Calculated properties

Compound, System, Functional, Remark, Energy relative to 0.75 rock-salt SrO + 0.25 rock-salt BaO [meV per formula unit]
a (110) superlattice of rock-salt SrO and BaO, "3 and 1 cation planes in turn, stress-free", DFT-PBEsol, not checked against measurements, 45.8